Simulation summary

| Compound | Space group | System | Theory | Result | lab value |
|---|---|---|---|---|---|
| tetragonal HfO$_2$ | - | +2.25% biaxial (001) strain at constant perpendicular cell length | LDA | minimum optical phonon frequency ω$_{min}$ at the Γ point (imaginary modes negative) 20.55 cm-1; direction-averaged optical dielectric constant 5.173 | unstrained HfO2 (phase not stated): electronic permittivity = 4 (refractive index squared) |
| Pt2Si3 | P63/mmc | -2.25% biaxial strain in the (0001) plane | PBE | minimum optical phonon frequency ω$_{min}$ at the Γ point (imaginary modes negative) -25.82 cm-1 | - |
| GeSi3 | R3m | at 3 GPa | PBEsol | minimum optical phonon frequency ω$_{min}$ at the Γ point (imaginary modes negative) 82.75 cm-1 | - |
| ZnRh$_2$O$_4$ spinel | - | - | PBE | minimum optical phonon frequency ω$_{min}$ at the Γ point (imaginary modes negative) 157.6 cm-1; extraordinary minus ordinary refractive index 0.000 | - |
| TiNbN$_2$ | Pmm2 | - | PBEsol | minimum optical phonon frequency ω$_{min}$ at the Γ point (imaginary modes negative) 222.6 cm-1 | - |
| anti-ReO3 Cu$_3$N | - | -1.2% [001] uniaxial strain | AM05 | minimum optical phonon frequency ω$_{min}$ at the Γ point (imaginary modes negative) 70.52 cm-1 | - |
| ordered PdGe$_{0.5}$Si$_{0.5}$ | P4/mmm | - | PBE | minimum optical phonon frequency ω$_{min}$ at the Γ point (imaginary modes negative) 13.61 cm-1 | - |
| Sr$_2$LaNbO$_6$ | Pmm2 | - | MACE-MPA-0 (machine-learned potential) | minimum optical phonon frequency ω$_{min}$ at the Γ point (imaginary modes negative) -86.23 cm-1 | - |
| NbWMo$_5$ | Fmm2 | - | PET-OMAD-S (machine-learned potential) | minimum optical phonon frequency ω$_{min}$ at the Γ point (imaginary modes negative) 55.13 cm-1 | - |
| FeCo$_9$ | Amm2 | - | EAM (force field) | minimum optical phonon frequency ω$_{min}$ at the Γ point (imaginary modes negative) 63.71 cm-1 | - |
| BaFe$_2$SnO$_6$ | R3 | - | rigid-ion Morse (force field) | minimum optical phonon frequency ω$_{min}$ at the Γ point (imaginary modes negative) 115.5 cm-1 | - |
| α-Al2O3 | R-3c | - | rigid-ion Morse (force field) | minimum optical phonon frequency ω$_{min}$ at the Γ point (imaginary modes negative) 257.0 cm-1 | - |